DFT results

Compound; Symmetry; Case; Theory; Remark; Result
ordered Hf0.5Zr0.5O2; Pc, #7; Y_Hf-F_O associate, polar orthorhombic phase, Hf and Zr in alternate (001) planes, charge 0, on the O site with 2 Hf at 2.04 to 2.13 Å and 1 Zr at 2.17 Å, atom: F with 1 Y at 2.20 Å, 1 Hf at 2.22 Å, 1 Zr at 2.22 Å and 6 O at 2.41 to 2.77 Å, part of the defect; r2SCAN meta-GGA; -; Bader charge of F (ground state) -0.82 e
bare monoclinic HfO2(001); -; "F atom (bonded to Mo; F-Mo 1.81 Å; one of 2 alike) of intact adsorbed MoF6, coverage 0.95 per nm²"; r2SCAN on r2SCAN+rVV10 geometries; "the surface is metastable, as it has a lower form; partly dissociated, with a bond stretched by over 18%; at best metastable, as a reacted form is lower; a bond of the surface opens"; "Bader charge of F (ground state) -0.52 e; range of the initial-state F 1s shifts over the like atoms (highest less lowest) 0.14 eV"